We ran r2SCAN with a full core hole on an O atom (neighbours Zn at 1.89 Å (which has 4 O), Zn at 1.91 Å (3 O), In at 2.07 Å (5 O); 2.46 Å from the defect) at an O vacancy (charge 0; the missing O was bonded to 1 In, 1 Ga and 1 Zn; nearest metals In at 1.4 Å, Ga at 1.6 Å, Zn at 2.3 Å, Zn at 2.8 Å and Zn at 3.0 Å) in amorphous InGaZnO4 (a-InGaZnO4) (1 eV broadening, energy scale calibrated to ZnO's measured peak) (remark: not checked against measurements; a learned potential made the glass) and found that its absolute height of the 1st of 3 peaks in the oxygen K-edge absorption spectrum is 0.85 Mb, its O K-edge absorption cross section at the 2nd of 3 peaks is 1.00 Mb and its O K-edge absorption cross section at the 3rd of 3 peaks is 0.49 Mb.
When an O atom (neighbours Ga at 1.84 Å (which has 4 O), Ga at 1.93 Å (5 O), Zn at 2.04 Å (5 O)) in amorphous In-Ga-Zn oxide (In:Ga:Zn = 1:3:2) (defect-free, quenched sample 1, 1 eV broadening, energy scale calibrated to ZnO's measured peak) is calculated with r2SCAN with a full core hole (remark: not checked against measurements; a learned potential made the glass), the absolute height of the 1st of 5 peaks in the oxygen K-edge absorption spectrum is 0.90 Mb, the O K-edge absorption cross section at the 2nd of 5 peaks is 0.87 Mb, the O K-edge absorption cross section at the 3rd of 5 peaks is 0.76 Mb, the peak absorption cross section σ_peak at the oxygen K edge (4th peak out of 5) is 0.72 Mb and the peak absorption cross section σ_peak at the oxygen K edge (5th peak out of 5) is 0.51 Mb.
We ran r2SCAN with half a core hole on an O atom (neighbours Zn at 1.93 Å (which has 4 O), Zn at 1.96 Å (4 O), In at 2.09 Å (6 O)) in amorphous phase of In-Ga-Zn-O with 5:1:6 cation stoichiometry (defect-free, quenched sample 3, 1 eV broadening, energy scale calibrated to ZnO's measured peak) (remark: not checked against measurements; a learned potential made the glass) and found that its absolute height of the 1st of 3 peaks in the oxygen K-edge absorption spectrum is 1.02 Mb, its O K-edge absorption cross section at the 2nd of 3 peaks is 0.90 Mb and its O K-edge absorption cross section at the 3rd of 3 peaks is 0.74 Mb.
We ran LAK with a full core hole on r2SCAN geometries on an O atom (neighbours In at 2.09 Å (which has 5 O), In at 2.12 Å (5 O), In at 2.12 Å (5 O); 2.35 Å from the defect) at an O vacancy (charge 0; the missing O was bonded to 3 In and 1 Ga; nearest metals In at 1.7 Å, Ga at 1.7 Å, In at 2.6 Å, In at 2.8 Å and In at 3.5 Å) in amorphous phase of In-Ga-Zn-O with 3:1:1 cation stoichiometry (1 eV broadening, energy scale calibrated to ZnO's measured peak) (remark: not checked against measurements; a learned potential made the glass) and found that its absolute height of the 1st of 4 peaks in the oxygen K-edge absorption spectrum is 1.02 Mb, its O K-edge absorption cross section at the 2nd of 4 peaks is 0.57 Mb, its O K-edge absorption cross section at the 3rd of 4 peaks is 0.53 Mb and its peak absorption cross section σ_peak at the oxygen K edge (4th peak out of 4) is 0.51 Mb.
When an O atom (neighbours In at 2.02 Å (which has 5 O), In at 2.04 Å (5 O), In at 2.15 Å (4 O); 3.19 Å from the defect) at an O vacancy (charge 0; the missing O was bonded to 2 In and 1 Ga; nearest metals In at 1.7 Å, In at 1.8 Å, Ga at 2.2 Å, In at 3.6 Å and Zn at 3.8 Å) in amorphous phase of In-Ga-Zn-O with 10:1:1 cation stoichiometry (1 eV broadening, energy scale calibrated to ZnO's measured peak) is calculated with r2SCAN with a full core hole (remark: not checked against measurements; a learned potential made the glass; it may ionize in a larger cell), the absolute height of the 1st of 4 peaks in the oxygen K-edge absorption spectrum is 0.83 Mb, the O K-edge absorption cross section at the 2nd of 4 peaks is 0.62 Mb, the O K-edge absorption cross section at the 3rd of 4 peaks is 0.66 Mb and the peak absorption cross section σ_peak at the oxygen K edge (4th peak out of 4) is 0.43 Mb.
We ran r2SCAN with a full core hole on an O atom (neighbours Zn at 1.90 Å (which has 4 O), In at 2.10 Å (6 O), In at 2.21 Å (6 O)) in amorphous phase of In-Ga-Zn-O with 1:1:2 cation stoichiometry (defect-free, quenched sample 1, 1 eV broadening, energy scale calibrated to ZnO's measured peak) (remark: not checked against measurements; a learned potential made the glass) and found that its absolute height of the 1st of 2 peaks in the oxygen K-edge absorption spectrum is 0.94 Mb and its O K-edge absorption cross section at the 2nd of 2 peaks is 0.75 Mb.
We ran r2SCAN with half a core hole on an O atom (neighbours In at 2.07 Å (which has 6 O), In at 2.07 Å (5 O), In at 2.11 Å (6 O)) in amorphous indium-gallium oxide (3:1 In:Ga) (defect-free, quenched sample 4, 1 eV broadening, energy scale calibrated to ZnO's measured peak) (remark: not checked against measurements; a learned potential made the glass) and found that its absolute height of the 1st of 2 peaks in the oxygen K-edge absorption spectrum is 1.18 Mb and its O K-edge absorption cross section at the 2nd of 2 peaks is 0.94 Mb.
We ran r2SCAN with half a core hole on an O atom (neighbours Zn at 1.95 Å (which has 4 O), Zn at 2.00 Å (5 O), In at 2.08 Å (5 O), Zn at 2.39 Å (5 O)) in amorphous phase of In-Ga-Zn-O with 3:1:2 cation stoichiometry (defect-free, quenched sample 1, 1 eV broadening, energy scale calibrated to ZnO's measured peak) (remark: not checked against measurements; a learned potential made the glass) and found that its absolute height of the 1st of 3 peaks in the oxygen K-edge absorption spectrum is 0.96 Mb, its O K-edge absorption cross section at the 2nd of 3 peaks is 0.94 Mb and its O K-edge absorption cross section at the 3rd of 3 peaks is 0.76 Mb.
We ran LAK with a full core hole on r2SCAN geometries on an O atom (neighbours Zn at 1.92 Å (which has 4 O), Zn at 2.01 Å (4 O), Zn at 2.04 Å (4 O), In at 2.09 Å (6 O)) in amorphous indium-zinc oxide (1:3 In:Zn) (defect-free, quenched sample 3, 1 eV broadening, energy scale calibrated to ZnO's measured peak) (remark: not checked against measurements; a learned potential made the glass) and found that its absolute height of the 1st of 3 peaks in the oxygen K-edge absorption spectrum is 0.85 Mb, its O K-edge absorption cross section at the 2nd of 3 peaks is 0.81 Mb and its O K-edge absorption cross section at the 3rd of 3 peaks is 0.74 Mb.